{"compound": "Au2 Ba3 In4", "space_group": "C2/m", "method": "r²SCAN", "field gradient Vzz (Au) [×10²¹ V/m²]": 38.6, "field gradient's asymmetry (Au)": 0.13, "quadrupole coupling size (Au) [MHz]": 511, "highest NQR line (Au) [MHz]": 256}
{"compound": "Pt2 Si2 U1", "space_group": "C2/m", "method": "r²SCAN", "field gradient Vzz (Pt) [×10²¹ V/m²]": -9.06, "field gradient's asymmetry (Pt)": 0.56, "field gradient's asymmetry (Si)": 0.50}
{"compound": "V2RhIr", "space_group": "Cmmm", "method": "r²SCAN", "field gradient Vzz (Ir) [×10²¹ V/m²]": 8.20, "field gradient's asymmetry (Ir)": 0.90, "quadrupole coupling size (Ir) [MHz]": 162, "highest NQR line (Ir) [MHz]": 91.3}
{"compound": "Hf6 Ir1 Sn1", "space_group": "R-3", "method": "r²SCAN", "field gradient Vzz (Hf) [×10²¹ V/m²]": -16.3, "field gradient's asymmetry (Hf)": 0.65, "quadrupole coupling size (Hf) [MHz]": 1327, "highest NQR line (Hf) [MHz]": 272, "field gradient Vzz (Ir) [×10²¹ V/m²]": -11.7, "field gradient's asymmetry (Ir)": 0.00}